{"compound": "tetragonal HfPtNiSi2", "space_group": "I-4m2", "method": "HSE06", "electronic DOS in a window of about ±0.2 eV centered on the Fermi energy [states/eV per atom]": 0.445, "single-crystal elastic constant C11 [GPa]": -364.7, "single-crystal elastic constant C12 [GPa]": 728.8, "single-crystal elastic constant C13 [GPa]": 185.3, "single-crystal elastic constant C33 [GPa]": 306.6, "single-crystal elastic constant C44 [GPa]": 78.25}
{"compound": "tetragonal Ca2AgIn", "space_group": "P4/mmm", "method": "LAK", "remark": "doubtful: it includes the strain energy of another functional's geometry", "formation energy per atom [eV atom⁻¹]": -0.36}
{"compound": "monoclinic Ag6AsPS8", "space_group": "Pm", "method": "HSE06", "remark": "without LO-TO splitting", "highest Γ-point phonon frequency [cm⁻¹]": 532}
{"compound": "La5Nb2O12", "space_group": "C2/m", "method": "r²SCAN+D3(BJ)", "formation energy per atom [eV atom⁻¹]": -3.54}
{"compound": "orthorhombic Ag2CdPbS2Se2", "space_group": "Fmm2", "system": "+2.4% shear, axes [100] and [010]", "method": "HSE06", "elastic strain energy [meV per atom]": 0.365, "shearing stress [GPa]": 0.179}
{"compound": "TiZn2Sn", "space_group": "P4/mmm", "method": "PBEsol", "elastic-constant Debye temperature T_D [K]": 378.1}
{"compound": "rhombohedral CaGeF6", "space_group": "R-3m", "method": "vdW-DF2", "harmonic average of the effective mass of holes over crystal directions [m0]": 2.696, "total-energy difference E − E_R-3 [meV per atom]": 70.57}
{"compound": "monoclinic VF2Cl2", "space_group": "P2/c", "system": "at a pressure of 1.5 GPa", "method": "rVV10", "electronic DOS in a window of about ±0.2 eV centered on the Fermi energy [states/eV per atom]": 0.697, "electron spin polarization in an energy window around E_F [%]": 100, "maximum local spin moment [Bohr magnetons]": 0.854}